With DFT-r2SCAN, we obtain for substitutional Mn at the Al site of the Σ5 (310)[001] symmetric tilt grain boundary in CsCl-type IrAl (lowest-energy site, one solute atom per 0.85 nm²) a d_min(Mn-Ir) at the Mn solute of 2.75 Å, a d_min(Mn-Al) at the Mn solute of 2.98 Å, a QTAIM charge of the Mn solute of 0.97 e, a Hirshfeld spin moment of the Mn solute of 4.01 μB and a Voronoi volume V_V of solute Mn of 16.2 Å³.
Calculations on Mn segregated at the Σ7 (321)[1̄11] symmetric tilt grain boundary in fcc Ir (lowest-energy site, one solute atom per 0.83 nm²) with DFT-r2SCAN yield a d_min(Mn-Ir) at the Mn solute of 2.71 Å, a QTAIM charge of the Mn solute of 1.01 e, a Hirshfeld spin moment of the Mn solute of 3.52 μB and a Voronoi volume V_V of solute Mn of 14.3 Å³.